First-principles data

Task: estimate the rev-vdW-DF2 on r²SCAN+rVV10 geometries result for the reaction Si-O + HBr → Si-Br + H-O of one molecule with one Si-O bond in amorphous Si2N2O (at one 1.63 Å bond picked as typical, with the attacked Si bonded to 2 O and 2 N, and the leaving O to 2 Si at an angle of 135° to the bond) (remark: the same calculation in r2SCAN+rVV10 missed its lab check on reaction energies; a learned potential made the glass).
Answer: ΔE_rxn (vs. free molecule + empty glass, negative = favourable) 2.03 eV

Task: estimate the ωB97M-V//r²SCAN+rVV10 result for the reaction Ga(CH3)3(g) → Ga(CH3)2* + CH3* (dissociative adsorption; Ga(CH3)2 goes to the N atom and CH3 to the Al atom) at two bonded surface atoms (bare Al and bare N) on bare AlN(10-10) surface (A = 1.23 nm² per surface cell) (remark: not checked against measurements).
Answer: product energy referenced to the separated reactants -2.57 eV

Q: What does optB88-vdW//rev-vdW-DF2 give for the reaction Zn(Me-amd)(C2H5)* → Zn(C2H5)* + Me-amd* on Ir(111) (Me-amd: N,N'-dimethylacetamidinate) (remark: this method puts whole depositions too far uphill)?
A: The reaction energy with each species adsorbed separately is -0.59 eV.

Q: What does optB88-vdW//r²SCAN+rVV10 give for the reaction [C6H6N]* + SiH2I2 → I* + [C6H6N]SiH2I* at a full inhibitor layer of aniline (bound by aniline → C6H6N* + ½ H2; 4.5 per nm²), less one molecule per cell, on clean (100)-oriented TiN surface (A = 1.78 nm² per cell) (remark: not checked against measurements; a product has no bond to the surface, and might desorb; other bonds change too)?
A: The final-state energy with products adsorbed, relative to reactants at infinite separation is -0.58 eV.

Q: What does rev-vdW-DF2//r²SCAN+rVV10 give for the reaction RuO4 → RuO3* + O* at a full inhibitor layer of trimethoxy(propyl)silane (bound by Si(nPr)(OMe)3 → SiC6H15O3* + ½ H2; 1.9 per nm²), less one molecule per cell, on bare Ru(0001) (1.57 nm² cell) (remark: not checked against measurements; its electronic state is in doubt)?
A: The final-state energy with products adsorbed, relative to reactants at infinite separation is -5.05 eV.

Task: estimate the RPBE//rev-vdW-DF2 result for AlH(CH3)2* → AlH(CH3)* + CH3* on Al-terminated γ-TiAl(110) (remark: this method puts whole depositions too far uphill).
Answer: reaction energy with each species adsorbed separately -0.15 eV

Q: What does optB88-vdW//rev-vdW-DF2 give for the reaction Si2H6* → 2 SiH3* on Sc/Si-terminated ScSi(010) (axes c < a < b) (remark: not checked against measurements)?
A: The reaction energy with each species adsorbed separately is -0.27 eV.

Q: What does rev-vdW-DF2 on r²SCAN+rVV10 geometries give for the reaction Si-O + H2O → Si-OH + H-O of one molecule with one Si-O bond in bond-switching model of amorphous SiO2 at normal density (one representative site, d(Si–O) = 1.62 Å, ∠Si–O–Si = 157°, attacked Si bound to 4 O, leaving O to 2 Si) (remark: the same calculation in r2SCAN+rVV10 missed its lab check on reaction energies; the glass is a bond-switching model)?
A: The ΔE_rxn (vs. free molecule + empty glass, negative = favourable) is 0.49 eV.